Simulation summary

Q: What does r²SCAN give for hexagonal ordered Hf₀.₂₅Zr₀.₇₅P [P6̄m2, #187] (P6̄m2 ordering, 15% unlike pairs)?
A: The electronic density of states near the Fermi level (within about 0.4 eV) is 0.297 states/eV per atom and the total-energy difference E − E(ordered P3̄m1) is -0.378 meV atom⁻¹.